Simulation summary

formula, space group, system, method, remark, highest-frequency Γ mode without LO–TO splitting [1/cm]
Co2GaSc3, P4/mmm, "uniaxially strained by -3.6% along [001], zero transverse strain", PET-OMat-S (machine-learned potential), without LO-TO splitting, 310